Simulation summary

Crystal	Symmetry	Method	CIE L*	Colour parameter a*	CIE b*	C*
ZnPdMg6	#139	r2SCAN	92	0.00	-1	1
In3Y9C2	#164	r2SCAN	73	6	-2	6